{"formula": "α-cristobalite SiO₂(101) surface with 4.9 single silanol groups per nm²", "case": "band of the O-H stretch of weakly hydrogen-bonded OH bonded to Si (the highest in wavenumber of 3 such; one mode per cell) at the reacting site after the step Hf-O-H* + TiCl4 → Hf-O-TiCl3* + HCl (earlier: HfCl4 binds at O-H and loses Cl as HCl, then H2O replaces the grafted group's Cl with OH, releasing HCl (three times)), 1.6 nm² cell", "xc": "DFT-PBEsol", "remark": "such values missed their lab check in r2SCAN+rVV10; the product may have lower forms", "vibrational frequency in the harmonic approximation [cm^-1]": 3626}
{"formula": "bare Ru(0001)", "case": "band of the antisymmetric deformation of CH3 bonded to O (2 modes per cell) at the reacting site before the step OMe* → H2C=O* + H* (earlier: OMe is adsorbed alone), 1.0 nm² cell", "xc": "rev-vdW-DF2", "remark": "such values missed their lab check in r2SCAN+rVV10", "intensity-weighted mean harmonic frequency [cm^-1]": 1420}
{"formula": "cubic Y₂O₃", "case": "N(O)–v(Y) pair, charge +4, C1 symmetry, local vibrational mode: the 3rd highest of 6, mostly of atoms other than the defect's N", "xc": "PBEsol at r²SCAN's lattice", "remark": "its lab check passed, but had no case like this", "vibrational frequency in the harmonic approximation [cm^-1]": 1056}
{"formula": "clean Ir(111)", "case": "band of the Ir-H stretch of IrH bonded to 9 Ir and Si (one mode per cell) at the reacting site before the step SiH2Cl* → SiH2* + Cl* (earlier: SiH2Cl2 dissociates at its bond to Cl), 1.0 nm² cell", "xc": "r²SCAN+rVV10", "remark": "such values missed their lab check in r2SCAN+rVV10; one H had left the Si atom beforehand, which the equation doesn't show", "vibrational frequency in the harmonic approximation [cm^-1]": 2158, "ν_anh (Morse estimate) [cm^-1]": 2078, "harmonic frequency with H replaced by D [cm^-1]": 1530}
{"formula": "β-Si₃N₄(0001) with 6.0 NH₂/nm² and 6.0 NH/nm²", "case": "gain peak (mostly the symmetric N-H stretch of hydrogen-bonded NH2 bonded to Si) in the infrared difference spectrum (after less before, reacting groups only, field normal to the surface, 20 cm-1 line width) of the step N-H* + Si(nPr)(OMe)3 → N-Si(nPr)(OMe)2* + MeOH, 1.5 nm² cell", "xc": "r²SCAN+rVV10", "remark": "such values missed their lab check in r2SCAN+rVV10; the product may have lower forms", "vibrational frequency in the harmonic approximation [cm^-1]": 3470}
{"formula": "Si(111) slab bearing a single chemisorbed OH on every top-layer atom", "case": "band of the bend of OH bonded to Si (4 modes per cell) at the reacting site after the step O-H* + MoO2Cl2 → O-MoO2Cl* + HCl, 1.2 nm² cell", "xc": "r²SCAN+rVV10", "remark": "an idealized termination; the product may have lower forms", "intensity-weighted mean harmonic frequency [cm^-1]": 938, "harmonic frequency with H replaced by D [cm^-1]": 680}
{"formula": "hexagonal GaN", "case": "Be(Ga)–P(N) pair, charge 0, Cs symmetry, local vibrational mode: the 3rd highest of 6, mostly of atoms other than the defect's Be, in a phonon gap", "xc": "HSE06 at r²SCAN's lattice", "remark": "its lab check passed, but had no case like this", "vibrational frequency in the harmonic approximation [cm^-1]": 445}
{"formula": "a-InGaZnO₄ terminated by OH at an areal density of 6.9 nm⁻²", "case": "band of the umbrella of CH3 bonded to N (mixed with the antisymmetric deformation of CH3 bonded to Si; 2 modes per cell) at the reacting site before the step O-H* + O-SiMe2(NMe2)* → (O)2SiMe2* + HNMe2 (earlier: SiMe2(NMe2)2 binds at O-H and loses NMe2 as HNMe2), 1.2 nm² cell", "xc": "r²SCAN+rVV10", "remark": "such values missed their lab check in r2SCAN+rVV10; one small patch, and a learned potential made the glass", "intensity-weighted mean harmonic frequency [cm^-1]": 1438, "harmonic frequency with H replaced by D [cm^-1]": 1078}
{"formula": "alpha-Al₂O₃", "sg": "R3̄c, #167", "case": "Be(Al), charge +2, C3 symmetry, local vibrational mode: the only one, 2-fold degenerate", "xc": "DFT-r2SCAN", "remark": "its lab check passed, but had no case like this; the ground state's spin is unsure; may lie within the host's longitudinal optical band", "vibrational frequency in the harmonic approximation [cm^-1]": 914, "harmonic vibrational frequency ω calculated with the smaller number of displacements used for comparing DFT functionals [cm^-1]": 916}
{"formula": "bare Rh(111)", "case": "gain peak (mostly the C-H stretch of CH3 bonded to two Rh; the lower in wavenumber of 2 such) in the infrared difference spectrum (after less before, reacting groups only, field normal to the surface, 20 cm-1 line width) of the step AlMe3 → AlMe2* + Me*, 1.0 nm² cell", "xc": "r²SCAN+rVV10", "remark": "such values missed their lab check in r2SCAN+rVV10; the product may have lower forms", "vibrational frequency in the harmonic approximation [cm^-1]": 2281}
{"formula": "bare Mo(110)", "case": "band of the in-plane vibration of H bonded to three Mo (the highest in wavenumber of 3 such; one mode per cell) at the reacting site before the step SiH2* → SiH* + H* (earlier: SiH4 dissociates at its bond to H, then the fragment gives H to the face), 1.1 nm² cell", "xc": "rev-vdW-DF2", "remark": "such values missed their lab check in r2SCAN+rVV10", "vibrational frequency in the harmonic approximation [cm^-1]": 888}
{"formula": "bixbyite In2O3", "sg": "Ia-3", "case": "W on In's site next to interstitial O, charge +1, C1 symmetry, local vibrational mode: the highest of 5, mainly a stretch of W-O", "xc": "HSE06 at r²SCAN's lattice", "remark": "its lab check passed, but had no case like this", "vibrational frequency in the harmonic approximation [cm^-1]": 870}
{"formula": "zinc-blende GaAs", "sg": "F-43m", "case": "N on As's site next to interstitial H, charge 0, C3v symmetry, local vibrational mode: the highest of 4, mainly a stretch of N-H", "xc": "RPBE at r²SCAN's lattice", "harmonic mode frequency ω (64-site supercell, Brillouin zone sampled at one point) [cm^-1]": 2876}
{"formula": "polar orthorhombic HfO₂", "sg": "Pca2₁, #29", "case": "C(O)–v(O) pair, charge -4, at a 3-fold site of O, C1 symmetry, local vibrational mode: the only one, mainly a stretch of Hf-C", "xc": "DFT-r2SCAN", "remark": "its lab check passed, but had no case like this", "vibrational frequency in the harmonic approximation [cm^-1]": 844, "harmonic LVM frequency (defect carbon as ¹³C instead of ¹²C) [cm^-1]": 817}
{"formula": "clean TiN(100)", "case": "band of the antisymmetric deformation of CH3 bonded to Si (6 modes per cell) at the reacting site after the step SiMe3Cl → SiMe3* + Cl*, 1.2 nm² cell", "xc": "rev-vdW-DF2", "remark": "such values missed their lab check in r2SCAN+rVV10; the product may have lower forms", "intensity-weighted mean harmonic frequency [cm^-1]": 1397}
{"formula": "wurtzite ZnO", "sg": "P63mc", "case": "Si on Zn's site next to Sn on Zn's site, charge +2, Cs symmetry, local vibrational mode: the 5th highest of 6, mostly of atoms other than the defect's Si, in a phonon gap", "xc": "DFT-r2SCAN", "remark": "its lab check passed, but had no case like this", "vibrational frequency in the harmonic approximation [cm^-1]": 299}
{"formula": "zincblende CdTe", "case": "Ag(Cd)–Na(Cd) pair, charge 0, Cs symmetry, local vibrational mode: the 4th highest of 4 found about its light atoms, mostly of atoms other than the defect's Na", "xc": "DFT-r2SCAN", "remark": "may lie within the host's longitudinal optical band", "vibrational frequency in the harmonic approximation [cm^-1]": 161}
{"formula": "monoclinic ZrO₂", "case": "Al(Zr)–C(O) pair, charge +1, at a 3-fold site of O, C1 symmetry, local vibrational mode: the only one, an asymmetric O-C-Al stretch", "xc": "HSE06 at r²SCAN's lattice", "remark": "its lab check passed, but had no case like this", "vibrational frequency in the harmonic approximation [cm^-1]": 1016}
{"formula": "cubic ZnS", "case": "N(S), charge -1, Td symmetry, local vibrational mode: the 2nd highest of 2, mostly of atoms other than the defect's N, in a phonon gap", "xc": "RPBE at r²SCAN's lattice", "remark": "its lab check passed, but had no case like this", "harmonic mode frequency ω (64-site supercell, Brillouin zone sampled at one point) [cm^-1]": 238}
{"formula": "CuAu-I ordered In₀.₅Ga₀.₅As", "sg": "P4̄m2, #115", "case": "Zn(Ga)–Hᵢ pair, In and Ga in alternate (001) planes (the real alloy is mostly random), charge 0, Cs symmetry, local vibrational mode: the 2nd highest of 3, a bend or wag of H across its bond to As", "xc": "PBEsol at r²SCAN's lattice", "harmonic mode frequency ω (64-site supercell, Brillouin zone sampled at one point) [cm^-1]": 512}
{"formula": "clean InP(110)", "case": "band of the rock of CH3 bonded to N (the higher in wavenumber of 2 such; one mode per cell) at the reacting site after the step SiMe3(NMe2) → SiMe3* + NMe2*, 1.5 nm² cell", "xc": "r²SCAN+rVV10", "remark": "the product may have lower forms", "vibrational frequency in the harmonic approximation [cm^-1]": 1247}
{"formula": "ordered Hf₀.₅Zr₀.₅O₂", "sg": "Pc, #7", "case": "C(O)–N(O) pair, polar orthorhombic phase, Hf and Zr in alternate (001) planes, charge +3, at a 4-fold site of O and a 3-fold site of O, C1 symmetry, local vibrational mode: the highest of 3, shared by the defect's C and N", "xc": "HSE06 at r²SCAN's lattice", "remark": "its lab check passed, but had no case like this; the structure may be metastable in r2SCAN", "vibrational frequency in the harmonic approximation [cm^-1]": 1457}